We ran DFT-PBEsol on V_Al⁰ (6-fold site) in theta-Al₂O₃ [C2/m] (30-atom supercell) and found that its avg. 1NN radial relaxation around the defect (+ outward, − inward) is 0.203 Å and its max. displacement of host atoms is 0.359 Å.